Simulation summary

r²SCAN+D3(BJ) gives a (010) slab of Ca2GaGeAs (P21/m, no. 11) (4.1 Å thick) a VBM depth below vacuum of 2.93 eV.
optPBE-vdW gives a (11-20) slab of LaCoPoO6 (P312, no. 149) (10.4 Å thick) a VBM depth below vacuum of 5.94 eV.
MS1 gives the (100) surface of VOF (Pnma) (10.5 Å film) a VBM depth below vacuum of 4.93 eV.
DFT (LDA) predicts that a (100) slab of Cs2Tl3Cl5 (C2/m, no. 12) (13.3 Å thick) has a VBM depth below vacuum of 5.33 eV.
DFT-PBEsol gives the (100) surface of Al3AsSb2 (I-4m2) (8.5 Å film) a VBM depth below vacuum of 4.92 eV.
TPSS gives the (11-20) surface of Zn3S2Se (P3m1) (5.8 Å film) a VBM depth below vacuum of 5.90 eV.
DFT-PBEsol gives a (110) slab of Ca4AuSnN2 (Amm2, no. 38) (5.7 Å thick) a VBM depth below vacuum of 2.67 eV.
r²SCAN+rVV10 gives a sheet of C3NH5Br (P-1) (2 layers) a VBM depth below vacuum of 7.00 eV.
rVV10 gives a sheet of SnGeSe2 (P21/c) (2 layers) a VBM depth below vacuum of 4.68 eV.
DFT-PBEsol gives a (010) slab of Mg2Cd2STe3 (Cm, no. 8) (11.1 Å thick) a VBM depth below vacuum of 5.61 eV.
HISS+SOC predicts that an ultrathin sheet of PbGeI4 (C2/m, no. 12) (number of layers: 4) has a VBM depth below vacuum of 6.59 eV.
r²SCAN+SOC predicts that a (001) slab of InBr2 (Pnna, no. 52) (10.3 Å thick) has a VBM depth below vacuum of 6.83 eV.
DFT-PBEsol predicts that a (100) slab of Ca2MoN3 (P-1, no. 2) (9.8 Å thick) has a VBM depth below vacuum of 2.77 eV.
DFT (LDA) predicts that the (11-20) surface of Ga2AlB2As5 (R3m) (7.5 Å film) has a VBM depth below vacuum of 5.19 eV.
rev-vdW-DF2 gives an ultrathin sheet of Hf2SnS4Se2 (Cm, no. 8) (1 ML) (remark: doubtful) a VBM depth below vacuum of 6.26 eV.
mTASK predicts that the (11-20) surface of Hf2CN4 (P-3m1) (7.0 Å film) has a VBM depth below vacuum of 4.82 eV.
DFT-PBEsol gives a (010) slab of MgCd5Te6 (Cm, no. 8) (13.7 Å thick) a VBM depth below vacuum of 5.40 eV.
DFT (LDA) gives a (010) slab of BiIn3Se6 (P21/m, no. 11) (8.3 Å thick) a VBM depth below vacuum of 5.82 eV.
LDA+U predicts that a (010) slab of HfTi2GeO8 (Immm, no. 71) (9.7 Å thick) has a VBM depth below vacuum of 7.40 eV.
MS1 predicts that a (010) slab of ScVO4 (P2/c, no. 13) (5.2 Å thick) has a VBM depth below vacuum of 7.95 eV.
mBEEF predicts that an ultrathin sheet of Mo4Se7S (R3m, no. 160) (1 ML) (remark: doubtful) has a VBM depth below vacuum of 5.64 eV.
GAM gives a (11-20) slab of MgZn3Te4 (P3m1, no. 156) (8.7 Å thick) a VBM depth below vacuum of 5.39 eV.
hybrid DFT (HSE06) predicts that the (10-10) surface of InNiF6 (R-3) (5.8 Å film) (remark: doubtful: this k-mesh is coarse for a metal) has a VBM depth below vacuum of 10.69 eV.
HLE17 predicts that a (010) slab of SrAgBiSe3 (P21/m, no. 11) (10.4 Å thick) has a VBM depth below vacuum of 6.69 eV.